Simulation summary

RPBE gives the (110) surface of Mo5As4 (molybdenum arsenide) [#87] (slab: large) an adsorption energy of H by RPBE of 0.11 eV, an adsorption energy of N by RPBE of 0.41 eV and an adsorption energy of H less that of N by RPBE of -0.31 eV.
RPBE predicts that As3CuGe2 [#9] has an adsorption energy of H by RPBE of -0.42 eV.
RPBE gives intermetallic LiRh4In5 [#83] an adsorption energy of H by RPBE of -0.23 eV.
RPBE predicts that the (001) surface of Ta3Ni11Te2 [I4/mmm] has an adsorption energy of H by RPBE of 0.41 eV, an adsorption energy of S by RPBE of 1.37 eV and an adsorption energy of H less that of S by RPBE of -0.96 eV.
RPBE gives the (100) surface of Lu5S2Se6 [#212] (remark: relaxed again to a volume 9% larger than its try's) an adsorption energy of H by RPBE of 0.15 eV, an adsorption energy of OH by RPBE of -0.04 eV and an adsorption energy of H less that of OH by RPBE of 0.19 eV.
RPBE gives the (0001) surface of Co19Ir5 [R-3m] (slab: large) an adsorption energy of H by RPBE of -0.17 eV, an adsorption energy of S by RPBE of -1.05 eV and an adsorption energy of H less that of S by RPBE of 0.88 eV.
RPBE gives the (110) surface of Mn2C (manganese carbide) [#58] (slab: large) an adsorption energy of H by RPBE of -0.76 eV.
RPBE gives the (001) surface of MgIr3Ge2 (magnesium iridium germanide) [#62] an adsorption energy of H by RPBE of -0.63 eV, an adsorption energy of OH by RPBE of -0.18 eV and an adsorption energy of H less that of OH by RPBE of -0.44 eV.